Task: estimate the r2SCAN+rVV10//rev-vdW-DF2 result for the reaction Zn(C2H5)* + MoO2Br2* → Zn(C2H5)Br* + MoO2Br* on Mo(110) (remark: the same calculation in rev-vdW-DF2 missed its lab check; only an estimate, as no saddle converged; a reactant or product has no intact minimum).
Answer: ΔE‡ from the separately adsorbed reactants 1.30 eV

Q: What does r2SCAN+rVV10//rev-vdW-DF2 give for the formation of Mo(NH<sub>2</sub>)* and H<sub>2</sub>O* from Mo(NH<sub>2</sub>)(OH)* and H* on the (001) facet of β-Mo<sub>2</sub>N terminated by both molybdenum and nitrogen (remark: the same calculation in rev-vdW-DF2 missed its lab check; the program warned about an electronic state; a much lower path may exist)?
A: The ΔE‡ from the separately adsorbed reactants is 2.34 eV.

Q: What does r2SCAN+rVV10//rev-vdW-DF2 give for the surface reaction Si<sub>2</sub>H<sub>6</sub>_ads + Cl_ads → SiH<sub>3</sub>SiH<sub>2</sub>_ads + HCl_ads on Si-terminated CoSi<sub>2</sub>(111) (remark: the same calculation in rev-vdW-DF2 missed its lab check; an adsorbed state has a lower form, perhaps behind a barrier; a lower minimum lies just before the saddle; DFT didn't follow the whole path)?
A: The ΔE‡ from the separately adsorbed reactants is 0.76 eV.

Q: What does optB88-vdW//rev-vdW-DF2 give for the surface step NH<sub>3</sub>* + F* → NH<sub>2</sub>* + HF* on the Al/Co-terminated (110) face of CoAl (remark: the same calculation in rev-vdW-DF2 missed its lab check; a lower minimum lies just before the saddle)?
A: The ΔE‡ from the separately adsorbed reactants is 1.13 eV.

Task: estimate the rev-vdW-DF2 result for MoO<sub>2</sub>Br<sub>2</sub>* + SiCl<sub>3</sub>* → MoO<sub>2</sub>Br* + SiBrCl<sub>3</sub>* on Mo<sub>3</sub>Si(110) (Si termination) (remark: this method missed its lab check; the top lies below the separated reactants or products).
Answer: ΔE‡ from the separately adsorbed reactants 0.66 eV

Task: estimate the RPBE//rev-vdW-DF2 result for the surface reaction Al(CH<sub>3</sub>)<sub>3</sub>(ads) + ScCl<sub>3</sub>(ads) → Al(CH<sub>3</sub>)<sub>3</sub>Cl(ads) + ScCl<sub>2</sub>(ads) on Al/Sc-terminated Al<sub>3</sub>Sc(111) (remark: only an estimate, as no saddle converged).
Answer: ΔE‡ from the separately adsorbed reactants 0.96 eV

Task: estimate the r2SCAN+rVV10//rev-vdW-DF2 result for the reaction CHNC* + O* → CNC* + OH* on Co(0001) (remark: the same calculation in rev-vdW-DF2 missed its lab check).
Answer: ΔE‡ from the separately adsorbed reactants 1.20 eV

Task: estimate the r2SCAN+rVV10//rev-vdW-DF2 result for the reaction C6H6* + O* → cyclo[CCHCHCHCHCH]* + OH* on Ru(10-15) (remark: the same calculation in rev-vdW-DF2 missed its lab check).
Answer: ΔE‡ from the separately adsorbed reactants 1.46 eV